Calculated properties

Al4 Ni5 Zr1 (P4/mmm) was studied in HISS, where its calculated band gap Eg equals 0.0 eV. The (11-20) surface of C1 Mo2 N1 Ta2 (P-3m1) (9.3-Å-thick slab) was studied in DFT (r2SCAN), where its work function equals 3.8 eV. Within vdW-DF2, a Cd substitutional on Mo (CdMo) in A15 Mo3Si (Pm-3n) (1 of 24 replaced) (remark: doubtful: the average over energy may be far from the value at the Fermi level itself, and can even change the other way) is found to have a density of states within about 0.4 eV of the Fermi energy of 0.536 states/eV per atom. Within DFT (PBEsol), a neutral Rh vacancy (VRh) (14-fold site) in Al1 Ga2 Rh4 Y1 (R-3m) (32-atom supercell) is found to have a density of states within about 0.4 eV of the Fermi energy of 0.337 states/eV per atom. Within hybrid DFT (HSE06), the (11-20) surface of Cu1 In2 Ni1 Pd1 (P3m1) (6.4-Å-thick slab) is found to have a calculated band gap Eg of 0.0 eV. Within DFT (r2SCAN), the (010) surface of ordered In0.5Al0.5N (Pna21) (10.0-Å-thick slab) is found to have a CBM depth below vacuum of 4.0 eV. Within PET-MAD-S 1.6 (machine-learned potential), Ge3 N1 Zr5 (P63/mcm) is found to have an incompressibility of 119 GPa. Within DFT-LDA, a neutral Ti vacancy (VTi) (next to 4 Al and 8 Ti) in Al1 Cu1 Ti4 (P4/mmm) (pure-element reservoirs, 24-atom supercell) (remark: doubtful: it includes the strain energy of another functional's geometry) is found to have an energy of formation of 2.6 eV. Within DFT (r2SCAN), the (10-10) surface of Mg1 N1 Sc2 (P63/mmc) (8.3-Å-thick slab) is found to have a density of states within about 0.2 eV of the Fermi energy of 0.901 states/eV per atom. Within DFT (r2SCAN), the (100) surface of BaSrZnP2 (Cmc21) (4.2 Å film) is found to have a γ_surf of 0.7 J/m2. Al1 Ba2 In7 Ir2 (P2/m) was studied in PET-OMat-S (machine-learned potential), where its volume equals 25 Å³/atom. The (110) surface of Sn1 Ti2 V1 (P4/mmm) (7.0-Å-thick slab) was studied in DFT (PBEsol), where its γ_surf equals 1.8 J/m2. Ir1 La1 Lu5 Te2 (Amm2) was studied in DFT (r2SCAN), where its density of states within about 0.4 eV of the Fermi energy equals 0.748 states/eV per atom, its VRH shear modulus G equals 32.22 GPa, its VRH Young's modulus equals 82.08 GPa, its highest Gamma-point phonon wavenumber of the calculated cell equals 144.9 1/cm, its Hill-averaged Poisson ratio equals 0.274 and its isotropic aggregate VP equals 3.169 km s⁻¹. Within DFT (PBEsol), Mn4 Te4 Ti1 (I4/m) (remark: doubtful) is found to have a net spin moment of 1.1 μB/atom. A neutral Ir vacancy (VIr) (site 3 of 3) in Ca2 Ge3 Ir4 Zn1 (P-4m2) (30-atom supercell) was studied in DFT (PBEsol), where its density of states within about 0.4 eV of the Fermi energy equals 0.393 states/eV per atom. The (001) surface of Ti5VIr6 (Immm) (6.1 Å film) was studied in PET-OMat-S (machine-learned potential), where its γ_surf equals 2.4 J/m2.